Formula  Space group  Theory  Formation energy [eV/atom]
Sc2TeS  R3m  r²SCAN+rVV10  -1.75